DFT results

LAK on r2SCAN geometries gives a Ga atom (neighbours O at 1.88, 1.91 and 1.96 Å; H at 1.67 and 1.77 Å; nearest metal Zn at 3.04 Å; 1.67 Å from the defect) at an O vacancy holding two H (charge 0; as two H on metals; the missing O was bonded to 3 In and 1 Ga; nearest metals Ga at 1.7 Å, In at 2.1 Å, In at 2.3 Å, In at 2.6 Å and Zn at 3.4 Å) in amorphous InGaZnO4 (remark: such values missed their lab check; a learned potential made the glass) a quadrupole coupling C_Q of ⁷¹Ga of 19.4 MHz and a field-gradient asymmetry η of 0.39.